DFT (r2SCAN) gives a neutral Gd vacancy (site 2 of 4) in Sr3Gd4O9 (space group R3) (32-atom cell, from the pure elements) (remark: doubtful: it includes the strain energy of another functional's geometry) a formation enthalpy of 11.8 eV.
DFT-PBEsol gives Zn on the In site (next to 2 Ca, 8 In and 2 Rh) in CaRhIn₄ (space group Pmma) (substituted fraction x = 1/16) a substitution energy E_sub of 0.2 eV.
PET-MAD-S 1.6 (machine-learned potential) predicts that a Pd₆Au₃In₂Sb(001) slab (space group Immm) (d_slab = 19.3 Å) has a surface formation energy of 1.2 J/m^2.
HISS gives a sheet of In₈Te₂Se₃S₃ (space group Cm) (1-layer slab) a calculated band gap of 2.3 eV.